DFT results

According to DFT-HSE06, CdIn2S4 (I4/m) has a density of 4.161 g/cm³, a mean distance to the nearest neighbour of 2.508 Å, a lattice constant a of 7.485 Å, a lattice constant c of 6.701 Å and a mean distance from the S site to its 3 nearest neighbours of 2.535 Å. Measurements on CdIn2S4 (spinel, Fd-3m) find a density of 4.93 g/cm³. At the DFT-r2SCAN level, Al2GaB2N5 (R3m) shows a density of 4.061 g/cm³, a mean distance to the nearest neighbour of 1.699 Å, a lattice constant a of 2.921 Å, a lattice constant c of 35.75 Å and a mean distance from the N site to its first shell of neighbours of 1.779 Å. According to DFT-r2SCAN, Al3GaS6 (P1) has a density of 2.599 g/cm³, a mean distance to the nearest neighbour of 2.227 Å, a lattice constant a of 6.464 Å, a lattice constant b of 6.494 Å, a lattice constant c of 7.050 Å and a mean distance from Ga to its 4 nearest neighbours of 2.293 Å. According to DFT-r2SCAN, Sc4HgAs4S (R3m) has a density of 4.241 g/cm³, a mean distance to the nearest neighbour of 2.579 Å, a lattice constant a of 4.303 Å, a lattice constant c of 52.17 Å and a mean distance from the Sc site to its 4 nearest neighbours of 2.620 Å. At the DFT-HSE06 level, KBrCl2 (R-3m) shows a density of 1.917 g/cm³, a mean distance to the nearest neighbour of 2.593 Å, a lattice constant a of 5.065 Å, a lattice constant c of 22.21 Å, a mean distance from Br to its nearest neighbour of 2.389 Å and a mean distance from Cl to its nearest neighbour of 2.389 Å. At the DFT-r2SCAN level, SrBa2Li3P3 (R32) shows a density of 3.585 g/cm³, a mean distance to the nearest neighbour of 2.781 Å, a lattice constant a of 7.582 Å, a lattice constant c of 13.29 Å, a mean distance from Sr to its 12 nearest neighbours of 3.355 Å and a mean distance from Ba to its 12 nearest neighbours of 3.363 Å. According to DFT-r2SCAN, LiLaSTe (R-3m) has a density of 4.542 g/cm³, a mean distance to the nearest neighbour of 2.827 Å, a lattice constant a of 4.715 Å, a lattice constant c of 34.81 Å and a mean distance from the La site to its 4 nearest neighbours of 2.851 Å. According to DFT-r2SCAN, Ag2BeGeTe4 (I-42m) has a density of 5.807 g/cm³, a mean distance to the nearest neighbour of 2.581 Å, a lattice constant a of 5.940 Å, a lattice constant c of 13.09 Å and a mean distance from the Ge site to its 4 nearest neighbours of 2.653 Å. According to DFT-HSE06, InB4PSb4 (I-4) has a density of 5.963 g/cm³, a mean distance to the nearest neighbour of 2.194 Å, a lattice constant a of 8.398 Å, a lattice constant c of 5.339 Å and a mean distance from the B site to its 4 nearest neighbours of 2.242 Å. At the r2SCAN+D3(BJ) level, ZrSnS3Se (Cm) shows a density of 4.447 g/cm³, a mean distance to the nearest neighbour of 2.580 Å, a lattice constant a of 13.46 Å, a lattice constant b of 3.696 Å, a lattice constant c of 6.491 Å and a β of the conventional cell of 117.1 °. At the DFT-HSE06 level, Pt3TiZr2GeSi2 (Imm2) shows a density of 9.523 g/cm³, a mean distance to the nearest neighbour of 2.561 Å, a lattice constant a of 4.261 Å, a lattice constant b of 12.80 Å, a lattice constant c of 6.037 Å and a mean distance from Ti to its 4 nearest neighbours of 2.543 Å. According to HSE06+D3, PoSe2 (C2/m) has a density of 6.864 g/cm³, a lattice constant a of 8.265 Å, a lattice constant b of 4.029 Å, a lattice constant c of 5.338 Å and a β of the conventional cell of 92.80 °. At the DFT-r2SCAN level, NbAu3Se2Te2 (Cmm2) shows a density of 7.781 g/cm³, a mean distance to the nearest neighbour of 2.583 Å, a lattice constant a of 8.542 Å, a lattice constant b of 8.907 Å, a lattice constant c of 6.154 Å and a mean distance from the Au site to its 4 nearest neighbours of 2.656 Å. According to r2SCAN+rVV10, LuBr2Cl (P1) has a density of 4.915 g/cm³, a mean distance to the nearest neighbour of 2.660 Å, a lattice constant a of 6.760 Å, a lattice constant b of 6.819 Å, a lattice constant c of 7.369 Å and a mean distance from the Lu site to its 6 nearest neighbours of 2.687 Å. At the DFT-HSE06 level, ZnCdBe2Te4 (P3m1) shows a density of 5.422 g/cm³, a mean distance to the nearest neighbour of 2.541 Å, a lattice constant a of 4.206 Å, a lattice constant c of 14.12 Å and a mean distance from the Cd site to its 4 nearest neighbours of 2.765 Å. According to DFT-r2SCAN, Ru2Ge (Fm-3m) has a density of 9.758 g/cm³, a mean distance to the nearest neighbour of 2.476 Å, a lattice constant a of 5.719 Å and a mean distance from the Ru site to its 10 nearest neighbours of 2.706 Å. At the DFT-HSE06 level, RbScO2 (R-3m) shows a density of 4.580 g/cm³, a mean distance to the nearest neighbour of 2.334 Å and a mean distance from Rb to its 2 nearest neighbours of 2.843 Å. According to DFT-r2SCAN, GaZn2Nb (P4/mmm) has a density of 8.136 g/cm³, a mean distance to the nearest neighbour of 2.739 Å, a lattice constant a of 3.874 Å, a lattice constant c of 3.990 Å and a mean distance from the Ga site to its 12 nearest neighbours of 2.767 Å. At the DFT-r2SCAN level, LiAg4Br5 (I4/m) shows a density of 5.870 g/cm³, a mean distance to the nearest neighbour of 2.822 Å, a lattice constant a of 9.088 Å, a lattice constant c of 5.739 Å and a mean distance from the Br site to its first shell of neighbours of 2.835 Å. At the DFT-r2SCAN level, Ga2Ag2LaSr (P-3m1) shows a density of 6.400 g/cm³, a mean distance to the nearest neighbour of 2.916 Å, a lattice constant a of 4.685 Å, a lattice constant c of 7.940 Å and a mean distance from the Ga site to its 3 nearest neighbours of 2.706 Å. According to DFT-r2SCAN, CsNaHgF6 (P3m1) has a density of 4.564 g/cm³, a mean distance to the nearest neighbour of 2.205 Å and a lattice constant a of 5.992 Å. At the DFT-r2SCAN level, barium aluminum tantalate (Ba2AlTaO6) (Fm-3m) shows a density of 7.576 g/cm³, a mean distance to the nearest neighbour of 2.147 Å, a lattice constant a of 7.975 Å and a mean distance from Ba to its 12 nearest neighbours of 2.820 Å. At the DFT-r2SCAN level, AuAgBa2AsP (Cm) shows a density of 7.070 g/cm³, a mean distance to the nearest neighbour of 2.881 Å, a lattice constant a of 19.71 Å, a lattice constant b of 4.535 Å, a lattice constant c of 7.851 Å and a β of the conventional cell of 113.5 °. At the DFT-r2SCAN level, CuRh3Mg4 (R-3m) shows a density of 6.620 g/cm³, a mean distance to the nearest neighbour of 2.645 Å, a lattice constant a of 4.373 Å, a lattice constant c of 21.33 Å and a mean distance from the Cu site to its 8 nearest neighbours of 2.694 Å.